Simulation summary

Formula; Symmetry; Functional; Result
NbAl4; Cmcm; r²SCAN, from the Fermi surface; direction-averaged plasma frequency 3.48 eV
SrAg2SiSe4; Ama2; r2SCAN; bulk modulus B_0 40 GPa